{"compound": "rhombohedral Ti₂Mo₂C₃", "space_group": "R3m", "method": "DFT (PBE)", "formation energy [eV per atom]": -0.4}
{"compound": "monoclinic MnFe₄Pt₂Ni₃", "space_group": "Pm", "method": "DFT (PBEsol)", "remark": "doubtful: it includes the strain energy of another functional's geometry", "formation energy [eV per atom]": -0.1}
{"compound": "TaVCSn", "space_group": "Pmm2", "method": "PET-MAD-S 1.6 (machine-learned potential)", "formation energy [eV per atom]": 0.8}
{"compound": "rhombohedral Ti₂NbMoC₄", "space_group": "R3m", "method": "DFT (PBE)", "formation energy [eV per atom]": -0.6}
{"compound": "orthorhombic SrCl₂", "space_group": "Pnnm", "method": "DFT (PBEsol)", "formation energy [eV per atom]": -2.5, "experiment": "SrCl2 (Fm-3m): formation enthalpy = -828 kJ/mol (standard enthalpy, from Born-Haber cycle data)"}
{"compound": "cubic ZnIn2S4", "space_group": "Fd-3m", "method": "PET-OMat-S (machine-learned potential)", "formation energy [eV per atom]": -0.6}
{"compound": "cubic Mn₃Co₂₀B₆", "space_group": "Fm3̄m", "method": "DFT (PBE)", "formation energy [eV per atom]": -0.2}
{"compound": "monoclinic In₂GeSiO₇", "space_group": "Cm", "method": "DFT (PBE)", "remark": "doubtful: it includes the strain energy of another functional's geometry", "formation energy [eV per atom]": -1.9}